Simulation summary

r2SCAN meta-GGA predicts that YIn2 in I41/amd has a bulk modulus of 60 GPa.
r2SCAN meta-GGA gives MgPt2Ga2 in Pmmn a bulk modulus of 134 GPa.